Calculated properties

## Ce₃NbO₇ (Cmcm)
HSE06 results
calculated smallest direct band-gap energy E_g,dir: 2.06 eV

## Sr₂GdBiO₆ (P2₁/c)
HSE06 results
calculated smallest direct band-gap energy E_g,dir: 3.94 eV
calculated band gap in the presence of spin-orbit coupling: 3.59 eV

## K3Tb2YO6 (C2/m)
HSE06 results
remark: 4f levels left out
calculated smallest direct band-gap energy E_g,dir: 5.62 eV

## La₄PtS₇ (C2/m)
HSE06 results
calculated smallest direct band-gap energy E_g,dir: 0.70 eV
calculated band gap in the presence of spin-orbit coupling: 0.35 eV
calculated E_g^dir (with SOC): 0.79 eV